Ta2NbN3 in P-62m was studied in r2SCAN meta-GGA, where its K_0 equals 351 GPa.
Within r2SCAN+U, K2CrO3 in Cmc21 is found to have a crystallographic density D_x of 2.72 g/cc.
Within r2SCAN meta-GGA, orthorhombic CsFeTiO4 in Ima2 is found to have a net spin moment of 0.00 μB/atom.
Mn2FeGaN in C2/m was studied in r2SCAN meta-GGA, where its computed band gap equals 0.00 eV.
tetragonal silver aluminium telluride (AgAlTe2) in P41212 was studied in r2SCAN+rVV10, where its crystallographic density D_x equals 5.11 g/cc, its E_compound − E_competing phases equals 69 meV/atom and its cohesion energy equals 3.31 eV atom⁻¹.
Within r2SCAN+rVV10, orthorhombic cesium lead tribromide (gap: HSE06, wavelength: 589, thickness: 500) is found to have a computed Kane energy at the minimum direct band gap of 0.00 eV.
Within DFT (PBE), NaCuMnS2 in P2/m is found to have a net spin moment of 0.00 μB/atom.
triclinic ordered W0.5Mo0.5O3 in P-1 was studied in r2SCAN+U, where its K_0 equals 38 GPa.